{"formula": "SrMnGa4O8", "sg": "Imm2, no. 44", "xc": "PBE+U", "heat of formation [eV/atom]": -2.36}
{"formula": "KMgScN2", "sg": "P-4m2, no. 115", "xc": "DFT-PBEsol", "heat of formation [eV/atom]": -0.86}
{"formula": "ScInAlN3", "sg": "Imm2, no. 44", "xc": "DFT (LDA)", "remark": "doubtful: it includes the strain energy of another functional's geometry", "heat of formation [eV/atom]": -1.22}
{"formula": "CoAgAlAs", "sg": "Pm, no. 6", "xc": "DFT-PBE", "heat of formation [eV/atom]": -0.06}
{"formula": "In3AlN4", "sg": "P3m1, no. 156", "xc": "SCAN", "heat of formation [eV/atom]": -0.40}
{"formula": "RuNiSi4", "sg": "R-3m", "xc": "DFT-PBEsol", "heat of formation [eV/atom]": -0.41}
{"formula": "CaMgAsI", "sg": "Pmm2, no. 25", "xc": "DFT-PBEsol", "heat of formation [eV/atom]": -0.91}
{"formula": "MnZnAl4Te8", "sg": "C2, no. 5", "xc": "MACE-MPA-0 (machine-learned potential)", "heat of formation [eV/atom]": -0.44}
{"formula": "Ge2SeTe", "sg": "P3m1, no. 156", "xc": "PET-OMat-S (machine-learned potential)", "heat of formation [eV/atom]": -0.15}
{"formula": "Ni3Fe", "sg": "R-3m, no. 166", "xc": "DFT (r2SCAN)", "remark": "doubtful: it includes the strain energy of another functional's geometry", "heat of formation [eV/atom]": 0.00}
{"formula": "HfVN2", "sg": "P-6m2, no. 187", "xc": "r2SCAN+SOC", "heat of formation [eV/atom]": -1.39}
{"formula": "GeZr2O6", "sg": "C222, no. 21", "xc": "MACE-MPA-0 (machine-learned potential)", "heat of formation [eV/atom]": -2.75}
{"formula": "GeBi2In2Se7", "sg": "P-3m1, no. 164", "xc": "rev-vdW-DF2", "heat of formation [eV/atom]": -0.40}
{"formula": "Tl2In2Cr2O7", "sg": "P-3m1, no. 164", "xc": "PBE+U", "heat of formation [eV/atom]": -1.49}
{"formula": "L21 AlTaFe2", "xc": "DFT-PBEsol", "heat of formation [eV/atom]": -0.50}
{"formula": "LiPtIn2", "sg": "Fm-3m, no. 225", "xc": "DFT-PBEsol", "heat of formation [eV/atom]": -0.53}
{"formula": "Pb4Sn2Bi2O13", "sg": "Imm2, no. 44", "xc": "optB88-vdW", "heat of formation [eV/atom]": -1.33}
{"formula": "Ti2W2NiCu3", "sg": "I4mm, no. 107", "xc": "MACE-MPA-0 (machine-learned potential)", "heat of formation [eV/atom]": 0.01}
{"formula": "W4CoNi", "sg": "R-3m, no. 166", "xc": "DFT (LDA)", "remark": "doubtful: it includes the strain energy of another functional's geometry", "heat of formation [eV/atom]": 0.76}
{"formula": "B7N6P", "sg": "I-4m2, no. 119", "xc": "DFT-PBE", "remark": "doubtful: it includes the strain energy of another functional's geometry", "heat of formation [eV/atom]": -0.84}
{"formula": "MgScS2I", "sg": "I-4m2, no. 119", "xc": "DFT-PBEsol", "heat of formation [eV/atom]": -1.39}
{"formula": "TaMoN2", "sg": "P-6m2", "xc": "SevenNet-0 (machine-learned potential)", "remark": "doubtful: it relaxed to a cell whose proportions differ from the given one's by over 8%", "heat of formation [eV/atom]": -0.67}
{"formula": "YReRu2Si2", "sg": "Cmmm, no. 65", "xc": "SCAN", "remark": "doubtful: it includes the strain energy of another functional's geometry", "heat of formation [eV/atom]": -0.57}
{"formula": "CsKClI", "sg": "R3m", "xc": "DFT-PBE", "heat of formation [eV/atom]": -1.78}